Simulation summary

DFT-PBEsol run on In4AlPAs4 (space group Cm), -2% biaxial strain in the (010) plane (remark: doubtful: the gap is so narrow that the bands may be inverted) finished: mh* (harmonic average over directions) = 0.061 mₑ